Calculated properties

1. AlN (space group Fm-3m): WC (remark: doubtful: it includes the strain energy of another functional's geometry) E − EZB 85.61 meV atom⁻¹
2. ZnSe (zinc(II) selenide) (space group P4/nmm): PET-MAD-S 1.6 (machine-learned potential) (remark: doubtful: it includes the strain energy of another functional's geometry) E − EZB 194.0 meV atom⁻¹
3. wurtzite aluminum antimonide (space group P6₃mc): PET-MAD-S 1.6 (machine-learned potential) E − EZB 8.53 meV atom⁻¹
4. AlP (aluminium phosphide) (space group P6₃/mmc): GFN1-xTB (tight binding) E − EZB 219.4 meV atom⁻¹
5. rock salt indium(III) nitride (space group Fm3̄m), initial space group Pmmn: GFN1-xTB (tight binding) E − EZB 133.6 meV atom⁻¹
6. wurtzite CdTe (space group P63mc): PBE E − EZB 4.31 meV atom⁻¹
7. ZnO (zinc(II) oxide) (space group P6₃/mmc): vdW-DF E − EZB 269.7 meV atom⁻¹
8. NiAs-type beryllium selenide: MACE-MPA-0 (machine-learned potential) E − EZB 489.4 meV atom⁻¹
9. BAs (boron arsenide) (space group P6₃/mmc): revPBE (remark: doubtful: it includes the strain energy of another functional's geometry) E − EZB 997.5 meV atom⁻¹
10. GaAs (gallium(III) arsenide) (space group P6₃/mmc): LDA (remark: doubtful: it includes the strain energy of another functional's geometry) E − EZB 296.9 meV atom⁻¹
11. GaP (gallium(III) phosphide) (space group P6̄m2): GFN1-xTB (tight binding) E − EZB 503.5 meV atom⁻¹
12. GaN (space group P63/mmc): PBE E − EZB 602.8 meV atom⁻¹
13. rock-salt InAs (space group Fm-3m): GFN1-xTB (tight binding) E − EZB -377.1 meV atom⁻¹
14. InSb (indium(III) antimonide) (space group P6₃/mmc): PET-MAD-S 1.6 (machine-learned potential) E − EZB 240.4 meV atom⁻¹
15. rock-salt CdS (space group Fm-3m): HSE06+D3(BJ) (remark: doubtful: it includes the strain energy of another functional's geometry) E − EZB 48.04 meV atom⁻¹
16. wurtzite AlAs (space group P63mc): LDA (remark: doubtful: it includes the strain energy of another functional's geometry) E − EZB 4.55 meV atom⁻¹
17. MnN (space group Fm-3m): PET-OMat-S (machine-learned potential) E − EZB 119.4 meV atom⁻¹
18. CdO (space group P63/mmc): LDA (remark: doubtful: it includes the strain energy of another functional's geometry) E − EZB 294.9 meV atom⁻¹
19. InP (indium(III) phosphide) (space group P6₃/mmc): AM05 (remark: doubtful: it includes the strain energy of another functional's geometry) E − EZB 267.7 meV atom⁻¹
20. cinnabar-type HgSe (space group P3221): PBE (remark: doubtful: it includes the strain energy of another functional's geometry) E − EZB 38.71 meV atom⁻¹
21. MgTe (magnesium telluride) (space group Fm3̄m): PBEsol E − EZB -3.02 meV atom⁻¹
22. 6H-silicon carbide, relaxed from P63mc: PBE E − EZB 0.51 meV atom⁻¹
23. rock salt boron phosphide: LDA (remark: doubtful: it includes the strain energy of another functional's geometry) E − EZB 987.7 meV atom⁻¹
24. rock salt magnesium selenide (space group Fm3̄m): r2SCAN+D3(BJ) E − EZB -32.74 meV atom⁻¹
25. ZnS (zinc(II) sulfide) (space group P6₃/mmc): PET-MAD-S 1.6 (machine-learned potential) E − EZB 328.2 meV atom⁻¹